Calculated properties

FrTaCl6 (space group C2/c) / rev-vdW-DF2 / theoretical energy gap 2.77 eV
Sr5Br8 (space group P4/n) / DFT (r2SCAN) / net spin moment 0.00 μ_B/atom
Ba2PbCl6 (space group P31c) / r2SCAN+rVV10 / net spin moment 0.00 μ_B/atom
ScIrSi (space group Pnma) / the RPA on formation and cohesion (on PBEsol's orbitals) / E_f (RPA) -1.15 eV/atom
KAgSe (space group I4/mmm) / DFT-PBE / D_calc 3.19 g/cm^3 / formation energy ΔE_cp relative to the most competing phases 24 meV/atom / E_coh per atom 2.69 eV/atom; vs experiment: KAgSe (PbFCl type, P4/nmm): density = 4.84 g/cm³ (X-ray density, X-ray diffraction)
MnTl2Bi2 (space group Ibam) / DFT (r2SCAN) / net spin moment 0.00 μ_B/atom
Ba2SrSnN (space group R-3m) / DFT (LDA) / ΔH_f -0.77 eV/atom
Si4O7(OH)2 (space group C2/c) / r2SCAN+rVV10 / net spin moment 0.00 μ_B/atom
MnCoB2 (space group P2_1/m) / DFT-PBE / ΔH_f -0.39 eV/atom
CrGeO4 (space group I4_1/a) / r2SCAN+U / largest site-resolved magnetic moment 1.82 Bohr magnetons / magnetization 0.41 T / energy of the lowest non-ferromagnetic order relative to the ferromagnetic state 35.4 meV per magnetic atom
AuMo3SeI5 (space group P-1) / DFT (r2SCAN) / ΔH_f -0.43 eV/atom
MgHgF4 (space group Cmmm) / DFT (r2SCAN) / average volume per atom 13.7 Å³ per atom